Simulation summary

Task: estimate the r²SCAN+U result for palladium cobalt oxide (CoPdO2) in C2/m.
Answer: magnetization M 0.00 μB/atom

Task: estimate the r2SCAN result for Al4Ge3O12 in P2/m.
Answer: magnetization M 0.00 μB/atom

Task: estimate the r2SCAN result for Mg3B4 in P63/mmc.
Answer: magnetization M 0.00 μB/atom

Q: What does r2SCAN give for Al12Co8Ge3Si in R-3m?
A: The magnetization M is 0.00 μB/atom.

Task: estimate the r2SCAN result for CoFe6Ge in R-3m.
Answer: magnetization M 2.21 μB/atom

Q: What does r2SCAN give for CdGe2O5 in P-1?
A: The magnetization M is 0.00 μB/atom.

Task: estimate the r2SCAN result for Hf3GaC2 in R-3m.
Answer: magnetization M 0.00 μB/atom

Q: What does HSEsol give for PbCu16Be7Ge8Te32 in P-4?
A: The magnetization M is 0.00 μB/atom.

Q: What does HSE06 give for MgBeAlSi2P5 in P1?
A: The magnetization M is 0.00 μB/atom.

Task: estimate the r2SCAN result for Hg3Na16Te8 in R-3m.
Answer: magnetization M 0.00 μB/atom

Task: estimate the r2SCAN result for Co5Pt6Si in P4/mmm (remark: the magnetic order is undecided).
Answer: magnetization M 0.99 μB/atom

Task: estimate the r2SCAN result for La4GeN3 in P21/m.
Answer: magnetization M 0.00 μB/atom